crystal  space group  theory  remark  result
NbRu<sub>6</sub>Ga<sub>5</sub> intermetallic  Cmmm, orthorhombic  DFT-r2SCAN  -  mean Bader atomic volume of niobium 11.9 Å^3; mean Bader atomic volume of ruthenium 16.4 Å^3; mean Bader atomic volume of gallium 11.1 Å^3
calcium protactinium molybdenum oxide CaPa<sub>2</sub>MoO<sub>8</sub>  Cmmm, orthorhombic  DFT-r2SCAN  -  Pa 6d electron count per atom (filled states) 1.5; centroid of the occupied Pa 6d PDOS (E<sub>VBM</sub> = 0) -5.32 eV; Pa 5f electron count per atom (filled states) 1.5; centroid of the occupied Pa 5f PDOS (E<sub>VBM</sub> = 0) -3.98 eV; Mo 4d electron count per atom (filled states) 3.7; centroid of the occupied Mo 4d PDOS (E<sub>VBM</sub> = 0) -3.83 eV
magnesium aluminum silicide Mg<sub>14</sub>AlSi  P-6m2, hexagonal  DFT-r2SCAN  -  free-carrier plasma frequency 5.25 eV; rms band velocity at the Fermi level 7.48 ×10⁵ m/s; resistivity–mean free path product (ρλ) 14.1 ×10⁻¹⁶ Ω m²; lowest Drude plasma frequency 5.11 eV; maximum plasma energy ħω_p 5.52 eV; ρ<sub>0λ</sub> along the best axis 13.0 ×10⁻¹⁶ Ω m²
Sc<sub>8</sub>Cu<sub>2</sub>Au intermetallic  C2/m, monoclinic  DFT-r2SCAN  -  density of states at the Fermi energy including spin-orbit interaction 0.65 per eV per atom
Sc<sub>3</sub>ZrMn<sub>8</sub> intermetallic  P1, triclinic  DFT-r2SCAN  -  magnetization M 0.05 μB/atom
Rb2Pt3PuO12  R-3m  DFT-r2SCAN  -  volume 15.0 Å³/atom
scandium vanadium silicide ScV<sub>5</sub>Si<sub>5</sub>  C2/m, monoclinic  DFT-r2SCAN  -  volume 13.6 Å³/atom
WRh6Pt2  C2/m  DFT-r2SCAN  -  unscreened free-electron (Drude) plasma energy 4.45 eV; minimum unscreened ħω_p over polarizations 4.33 eV; −ε′/ε″ (633 nm) 0.58; percentage of solar radiation absorbed by an opaque slab 24 %; light transmittance τ<sub>v</sub> of a 10 nm layer 10 %; hyperbolic bandwidth 0.00 eV
barium calcium telluride Ba<sub>4</sub>CaTe<sub>5</sub>  R-3m, rhombohedral  r2SCAN+rVV10 shifted to the HSE06 gap  -  theoretical onset–gap separation (E<sub>onset</sub> − E<sub>gap</sub>) 0.55 eV; lowest photon energy with direct absorption coefficient α<sub>dir</sub> ≥ 10 μm⁻¹ 2.89 eV; direct absorption coefficient at 589 nm 0.00 per μm; ideal solar conversion efficiency of a 0.5 micron thick PV cell without phonon-assisted absorption 6.0 %
Ag<sub>4</sub>Zn intermetallic  I4/m, tetragonal  DFT-r2SCAN  -  product of resistivity and electron mean free path along the least favourable axis 8.58 ×10⁻¹⁶ Ω m²
lanthanum rhodium germanide La<sub>2</sub>RhGe  Amm2, orthorhombic  DFT-r2SCAN  -  Rh–Ge nearest-neighbor distance 2.67 Å; La–Rh nearest-neighbor distance 2.93 Å; La–Ge nearest-neighbor distance 3.10 Å
Pd<sub>6</sub>CuAu intermetallic  P4/mmm, tetragonal  DFT-r2SCAN  metallic, and in good metals electrons carry most of the heat  K/G 3.55; longitudinal elastic wave velocity (v<sub>l</sub>) 4.38 km/s; transverse sound velocity 1.98 km/s; average acoustic velocity 2.23 km/s; T<sub>D</sub> 271 K; lower limit of lattice thermal conductivity 0.77 W/m-K